With r2SCAN shifted to the HSE06 gap, we obtain for Ga7S10 (R32) a refractive index perpendicular to the c axis at 589 nm of 2.39 and a c-axis refractive index at 589 nm of 2.42.
With r2SCAN+U+rVV10 shifted to the HSE06 gap, we obtain for strontium lead manganese bromide (SrPb₂MnBr₈) (P2/m, no. 10) a n(589 nm) at 31° from c of 2.11, a refractive index at 589 nm in a direction 32° from the a axis of 2.13 and a refractive index n along [010] at λ = 589 nm of 2.13.
With r2SCAN shifted to the HSE06 gap, we obtain for Ba3PuRe2N8 (P-3m1) a refractive index perpendicular to the c axis at 589 nm of 2.92 and a c-axis refractive index at 589 nm of 2.97.
Calculations on inverse spinel TiCo₂O₄ (Imma, no. 74) with r2SCAN+U shifted to the HSE06 gap yield an a-axis refractive index at 589 nm of 2.24, a refractive index n along [010] at λ = 589 nm of 2.33 and a c-axis refractive index at 589 nm of 2.41.
With r2SCAN shifted to the HSE06 gap, we obtain for silver magnesium fluoride (AgMgF₆) (P-31c, no. 163) a refractive index perpendicular to the c axis at 589 nm of 2.21 and a c-axis refractive index at 589 nm of 2.30.
With r2SCAN+rVV10 shifted to the HSE06 gap, we obtain for C₄H₅O₂N₃ (P2₁, no. 4) a refractive index at 589 nm in a direction 28° from the a axis of 1.69, a refractive index n along [010] at λ = 589 nm of 1.76 and a n(589 nm) at 27° from c of 1.94.
Calculations on Ag(O2)2F (C2/m) with r2SCAN+rVV10 shifted to the HSE06 gap yield a refractive index at 589 nm in a direction 33° from the a axis of 1.95, a refractive index n along [010] at λ = 589 nm of 2.02 and a n(589 nm) at 48° from c of 2.33.
With r2SCAN shifted to the HSE06 gap, we obtain for Zr2ON2 (P1) a refractive index at 589 nm in a direction 33° from the a axis of 2.68, a n(589 nm) at 14° from c of 2.71 and a refractive index n for 589 nm light polarised nearly perpendicular to (010) of 2.72.
Calculations on rhodium indium tin sulfide (Rh₃InSnS₂) (R-3m, no. 166) with r2SCAN shifted to the HSE06 gap+SOC yield a refractive index perpendicular to the c axis at 589 nm of 2.91 and a c-axis refractive index at 589 nm of 3.30.
Calculations on TlBa2AcO5 (Cmc21) with r2SCAN shifted to the HSE06 gap yield an a-axis refractive index at 589 nm of 2.10, a refractive index n along [010] at λ = 589 nm of 2.13 and a c-axis refractive index at 589 nm of 2.13.
With r2SCAN+rVV10 shifted to the HSE06 gap, we obtain for Pb₂Cs₂TeS₂ (C2/m, no. 12) a refractive index at 589 nm in a direction 29° from the a axis of 2.46, a refractive index n along [010] at λ = 589 nm of 2.60 and a n(589 nm) at 59° from c of 4.28.
With r2SCAN shifted to the HSE06 gap, we obtain for strontium zinc tin sulfide (Sr₂ZnSnS₅) (Cmc2₁, no. 36) an a-axis refractive index at 589 nm of 2.63, a refractive index n along [010] at λ = 589 nm of 2.63 and a c-axis refractive index at 589 nm of 2.55.